DFT results

crystal	space group	case	theory	result
orthorhombic ordered InAs0.75Sb0.25	Pmm2	-	GFN1-xTB (tight binding)	lowest optical phonon at the zone centre (negative if imaginary) -30.48 cm⁻¹
A15 AuNb3	-	-	PBEsol	formation energy -0.1 eV per atom
hexagonal ZnPtSc	P-62m	-	r²SCAN	formation energy -1.0 eV per atom
D022 Ni3Ta	I4/mmm	+2.4% isotropic strain within the (100) plane	PBEsol	density of states within about 0.2 eV of the Fermi level 0.384 states/eV per atom; mean Fermi velocity 4.280 10⁵ m/s; energy relative to the unstrained cell 11.40 meV/atom; mean in-plane stress, positive in tension 6.156 GPa
hexagonal In2Cu2ZrY	P-6m2	-	r2SCAN+SOC	density of states within about 0.2 eV of the Fermi level 0.771 states/eV per atom
tetragonal CdSr2Ba	I4/mmm	-	PBEsol	bulk modulus 16 GPa
orthorhombic Al2GeO5	Cmcm	-	MACE-MPA-0 (machine-learned potential)	bulk modulus 186 GPa
monoclinic Ga2SbTe3Se	Cm	-	r²SCAN	density of states within about 0.4 eV of the Fermi level 0.434 states/eV per atom; highest zone-centre vibration of the computed cell 248.4 cm⁻¹